heavily doped InSb (F-43m) with 1.56% substitution of Sb by O ([O] = 2.3×10²⁰ cm⁻³), periodic array of neutral dopants, at the undoped r2SCAN+rVV10 lattice, no spin-orbit coupling; TASK on r²SCAN geometries (remark: not checked against measurements; the conduction band edge is ill-defined); doping-induced shift of the lowest level of the split conduction band edge: -0.676 eV; spectral weight of the lowest level of the split conduction band edge: 39 %; energy shift on doping of the second-lowest component of the split conduction band minimum: 0.317 eV; spectral weight carried by the second-lowest level arising from the conduction-band-edge splitting: 56 %
heavily doped InP (F-43m) with 3.12% substitution of In by B ([B] = 6.1×10²⁰ cm⁻³), periodic array of neutral dopants, at the undoped r2SCAN+rVV10 lattice, no spin-orbit coupling; LAK on r²SCAN geometries (remark: not checked against measurements); doping-induced shift of the lowest level of the split conduction band edge: -0.201 eV; spectral weight of the lowest level of the split conduction band edge: 81 %; energy shift on doping of the second-lowest component of the split conduction band minimum: 0.466 eV; spectral weight carried by the second-lowest level arising from the conduction-band-edge splitting: 16 %
InAlP2 (P-4m2) with Se on 1.56% of the P sites (3.4×10²⁰ cm⁻³), ordered alloy, periodic array of neutral dopants, at the undoped r2SCAN lattice, no spin-orbit coupling; r2SCAN (remark: not checked against measurements); doping-induced shift of the lowest level of the split conduction band edge: -0.088 eV; spectral weight of the lowest level of the split conduction band edge: 44 %; energy shift on doping of the second-lowest component of the split conduction band minimum: 0.008 eV; spectral weight carried by the second-lowest level arising from the conduction-band-edge splitting: 50 %
heavily doped AlSb (F-43m) with 1.56% substitution of Al by Si ([Si] = 2.7×10²⁰ cm⁻³), periodic array of neutral dopants, at the undoped r2SCAN+rVV10 lattice, no spin-orbit coupling; r2SCAN (remark: not checked against measurements; the conduction band edge is ill-defined); doping-induced shift of the lowest level of the split conduction band edge: -0.179 eV; spectral weight of the lowest level of the split conduction band edge: 20 %; energy shift on doping of the second-lowest component of the split conduction band minimum: 0.012 eV; spectral weight carried by the second-lowest level arising from the conduction-band-edge splitting: 77 %
AlP (space group F-43m) doped with Se to 1.5×10²¹ cm⁻³ (6.25% substitution of P), periodic array of neutral dopants, at the undoped r2SCAN lattice, no spin-orbit coupling; HSE06 on r²SCAN geometries (remark: not checked against measurements); doping-induced shift of the lowest level of the split conduction band edge: -0.347 eV; spectral weight of the lowest level of the split conduction band edge: 33 %; energy shift on doping of the second-lowest component of the split conduction band minimum: -0.004 eV; spectral weight carried by the second-lowest level arising from the conduction-band-edge splitting: 67 %
Se-substituted 4H-SiC (P63mc, dopant concentration 7.6×10²⁰ cm⁻³, 1.56% of Si positions), periodic array of neutral dopants, site beside 4 C (quasi-cubic), at the undoped r2SCAN lattice, site symmetry 3m, no spin-orbit coupling; TASK on r²SCAN geometries (remark: not checked against measurements; another form is close in energy, and other methods may prefer it); doping-induced shift of the lowest level of the split conduction band edge: -0.133 eV; spectral weight of the lowest level of the split conduction band edge: 79 %; energy shift on doping of the second-lowest component of the split conduction band minimum: 0.150 eV; spectral weight carried by the second-lowest level arising from the conduction-band-edge splitting: 11 %
heavily doped GaSb (F-43m) with 1.56% substitution of Ga by Sn ([Sn] = 2.7×10²⁰ cm⁻³), periodic array of neutral dopants, at the undoped r2SCAN+rVV10 lattice, no spin-orbit coupling; LAK on r²SCAN geometries (remark: not checked against measurements); doping-induced shift of the lowest level of the split conduction band edge: -0.049 eV; spectral weight of the lowest level of the split conduction band edge: 77 %; energy shift on doping of the second-lowest component of the split conduction band minimum: 0.030 eV; spectral weight carried by the second-lowest level arising from the conduction-band-edge splitting: 21 %
Ti-substituted 4H-SiC (P63mc, dopant concentration 7.6×10²⁰ cm⁻³, 1.56% of Si positions), periodic array of neutral dopants, site beside 4 C (quasi-cubic), at the undoped r2SCAN lattice, site symmetry 3m, no spin-orbit coupling; TASK on r²SCAN geometries (remark: not checked against measurements; another form is close in energy, and other methods may prefer it); doping-induced shift of the lowest level of the split conduction band edge: -0.091 eV; spectral weight of the lowest level of the split conduction band edge: 53 %; energy shift on doping of the second-lowest component of the split conduction band minimum: 0.002 eV; spectral weight carried by the second-lowest level arising from the conduction-band-edge splitting: 31 %; doping-induced shift of the third-lowest CBM sublevel: 0.207 eV; spectral weight of the third-lowest component of the split conduction band edge: 10 %
Ge:Mn (Fd-3m, [Mn] = 6.8×10²⁰ cm⁻³, 1.56% of Ge sites), periodic array of neutral dopants, at the undoped r2SCAN lattice, no spin-orbit coupling, conduction band edge taken at L; TASK on r²SCAN geometries (remark: not checked against measurements; its carriers are neither clearly free nor bound); doping-induced shift ΔE of the lowest sublevel of the split CB edge for minority-spin electrons: 0.052 eV; spectral weight of the lowest component of the split conduction band minimum in the minority-spin channel: 71 %; ΔE on doping, 2nd-lowest split CBM level (minority spin): 0.362 eV; CBM spectral weight in the second lowest of its split levels (minority spin): 12 %
InAs (F-43m) with Pb on 1.56% of the In sites (2.8×10²⁰ cm⁻³), periodic array of neutral dopants, at the undoped r2SCAN+rVV10 lattice, no spin-orbit coupling; r2SCAN (remark: not checked against measurements; its carriers are neither clearly free nor bound); doping-induced shift of the lowest level of the split conduction band edge: -0.085 eV; spectral weight of the lowest level of the split conduction band edge: 92 %; energy shift on doping of the second-lowest component of the split conduction band minimum: 0.572 eV; spectral weight carried by the second-lowest level arising from the conduction-band-edge splitting: 7 %